First-principles data

compound; theory; result
insertion of AlBr into the H3Si–SiH2OH bond; OrbMol (a learned potential, on PBE0 structures); "E(products) − E(reactants) -54.92 kJ mol⁻¹; S–T gap of the attacking species 117.28 kJ mol⁻¹"
insertion of BF into the H3C–SiH3 bond; CCSD(T) (Psi4, jul-cc-pV(D+d)Z); "E(products) − E(reactants) -181.33 kJ mol⁻¹; S–T gap of the attacking species 336.80 kJ mol⁻¹"
insertion of P(OH) into the H3Si–OH bond; OrbMol (a learned potential, on PBE0 structures); E(products) − E(reactants) -175.40 kJ mol⁻¹
insertion of AlF into the H3Si–SiH2OH bond; r²SCAN (Psi4); "E(products) − E(reactants) -65.35 kJ mol⁻¹; S–T gap of the attacking species 283.76 kJ mol⁻¹"